Simulation summary

Ru5Co7 in P-6m2, Fe substituting for Co (site 2 of 4), 4.76% Fe
functional: DFT-r2SCAN
N(E) within ~0.4 eV of EF: 0.991 states/eV per atom
spin polarization ratio near the Fermi energy: -27.95 %
net spin magnetisation per cell: 37.29 μB
max. atomic spin moment ms: 3.007 μB

calcium aluminum nickel oxide Ca4Al5NiO13 in P1, #1, distant pair
functional: DFT-r2SCAN
calculated maximum bandgap in the neighbourhood of the Fermi energy: 1.942 eV
calculated E_LUMO − E_HOMO: 1.942 eV

In5GaSe4S2 in P3m1, neutral Ga interstitial, 36-atom cell, from the pure elements
functional: PET-OMAD-S+D3(BJ) (machine-learned potential)
E_form: 1.29 eV

tantalum molybdenum nitride Ta2MoN3 in Pmc21, #26
functional: PBEsol+DMFT
maximum PM-phase persistent d-shell moment: 0.189 μB
maximum instantaneous local moment of a d shell: 1.708 μB
mass enhancement factor: 1.117

Ru2Co2CuAl5 in P4/mmm, (110) surface, 8.4 Å film
functional: r2SCAN+rVV10
remark: doubtful: it includes the strain energy of another functional's geometry
surface energy σ: 2.37 J/m²

magnesium zinc selenide Mg4ZnSe5 in R3m, #160
functional: DFT-HSE06
calculated direct gap Eg,dir: 3.011 eV

calcium yttrium silver sulfide CaYAgS3 in P21/m, #11, (010) surface plane, 7.8 Å thick
functional: DFT-r2SCAN
CBM depth below vacuum: 3.18 eV

HgZn2S2Te in P3m1, Sb substituting for Te (next to 4 Zn), 1 in 8
functional: PET-OMat-S+D3(BJ) (machine-learned potential)
substitution energy: 1.35 eV

Na2LiWO3F3 in R3, #146
functional: DFT-PBEsol
atomic volume: 12.5 Å^3/atom

barium copper oxide BaCu3O4 in Cmmm, #65, Al_Cu defect (site 2 of 2), sublattice concentration 1/12
functional: DFT-r2SCAN
remark: doubtful
net spin magnetisation per cell: 3.675 μB

Sn3TeSe3 in P21/m, #11, neutral Se_Te defect, 28-site supercell, all Δμ = 0 relative to the elemental phases
functional: rev-vdW-DF2
remark: doubtful: it includes the strain energy of another functional's geometry
E_form: -0.32 eV

La-Pd-Ga compound LaPdGa in P31m, #157, Zn_Ga defect, sublattice concentration 1/9
functional: DFT-r2SCAN
substitution energy: 0.53 eV

copper zirconium phosphide CuZrP2 in P4/nmm, #129, Co_Cu defect, sublattice concentration 1/8
functional: DFT-PBEsol
N(E) within ~0.4 eV of EF: 0.303 states/eV per atom

Sc3Se2S in Immm
functional: MACE-MPA-0 (machine-learned potential)
lowest zone-center optical phonon frequency (negative if imaginary): 81.96 1/cm

hafnium zirconium sulfide Hf2Zr4S3 in P-1, #2
functional: AM05
remark: doubtful: it includes the strain energy of another functional's geometry
formation energy referenced to the P-3m1 phases of Zr2S and Hf2S: 1.392 meV/atom

EuCl2 in Pnma, (010) surface, 4.4 Å film
functional: DFT-HSE06
ionization potential: 5.50 eV